{"compound": "thiourea (CH4N2S)", "space_group": "Pnma", "system": "under an applied pressure of 8 GPa", "method": "vdW-DF", "me* [m_e]": 1.19}
{"compound": "UCa2P2O10", "space_group": "C2/m", "method": "LDA+U", "remark": "doubtful", "me* [m_e]": 8.95}
{"compound": "ScCs2I5", "space_group": "P4/mmm", "system": "ε_[001] = -1.5%, uniaxial", "method": "MS-PBEl", "me* [m_e]": 2.90}
{"compound": "C8H6Te2", "space_group": "P2_1/c", "method": "rVV10", "remark": "doubtful", "me* [m_e]": 1.89}